Calculated properties

CuTmBaS₃ (Cmcm) by r2SCAN (remark: 4f moments left out) → magnetic moment per atom 0.00 Bohr magnetons per atom
MnTiSb (Pnma) by r2SCAN → magnetic moment per atom 0.67 Bohr magnetons per atom
InAgSr₄Te₂O₁₂ (P-1) by r2SCAN → magnetic moment per atom 0.00 Bohr magnetons per atom
Li2Y2Zr5N8 (P-3m1) by r2SCAN → magnetic moment per atom 0.00 Bohr magnetons per atom
BaCa7N4Br4 (R3m) by r2SCAN → magnetic moment per atom 0.00 Bohr magnetons per atom
CaHf2ZrN4 (P2/m) by r2SCAN → magnetic moment per atom 0.00 Bohr magnetons per atom
rutile (TiO₂) by r2SCANh → magnetic moment per atom 0.00 Bohr magnetons per atom
GaO₂H₂F (P2₁/c) by vdW-DF3-opt2 → magnetic moment per atom 0.00 Bohr magnetons per atom
pyrochlore Hf₂Y₂O₇ (Fd-3m) by r2SCAN+U → magnetic moment per atom 0.00 Bohr magnetons per atom
Mg₂BaSi₂ (I4/mmm) by r2SCAN → magnetic moment per atom 0.00 Bohr magnetons per atom
Ag15InAl16Se24S8 (P1) by r2SCANh → magnetic moment per atom 0.00 Bohr magnetons per atom
Ni18TlAl12Te2 (P4/mmm) by r2SCAN → magnetic moment per atom 0.00 Bohr magnetons per atom
Sc₇Ge₂S₆ (Fm-3m) by r2SCAN → magnetic moment per atom 0.00 Bohr magnetons per atom
GdPd15Se31Cl (P1) by r2SCAN+rVV10 (remark: the magnetic order is undecided) → magnetic moment per atom 0.15 Bohr magnetons per atom
IrNa₂N (Cmcm) by r2SCAN → magnetic moment per atom 0.00 Bohr magnetons per atom
Rb6PtTe2 (Immm) by r2SCAN+rVV10 → magnetic moment per atom 0.00 Bohr magnetons per atom